ThCr2Si2-type SrCo2P2 (103), Co termination above P by r2SCAN meta-GGA → Co surface-atom displacement along the outward normal, referenced to the slab center -0.24 Å
HgZn2Te3 in #9, Te-on-Hg antisite (Te_Hg), in the growth that favours it most by r²SCAN+rVV10 with HSE06 band edges → formation energy in the +2 charge state with the Fermi level at the valence band maximum 1.31 eV, formation energy in the +1 charge state with the Fermi level at the valence band maximum 1.39 eV, formation energy in the 0 charge state with the Fermi level at the valence band maximum 1.79 eV, formation energy in the -1 charge state with the Fermi level at the valence band maximum 2.88 eV, formation energy in the -2 charge state with the Fermi level at the valence band maximum 4.03 eV
silver ditungstate (011) in #2, Ag termination above O by r2SCAN meta-GGA → azimuthally averaged tensile surface stress -0.3 N/m
Ba2ZnBi2 in #72, missing Bi atom (v_Bi), in the growth that favours it most by r²SCAN+rVV10 with HSE06 band edges (remark: further charges may be stable) → formation energy in the +3 charge state with the Fermi level at the valence band maximum 2.20 eV, formation energy in the +2 charge state with the Fermi level at the valence band maximum 1.75 eV, formation energy in the +1 charge state with the Fermi level at the valence band maximum 1.44 eV, formation energy in the 0 charge state with the Fermi level at the valence band maximum 1.97 eV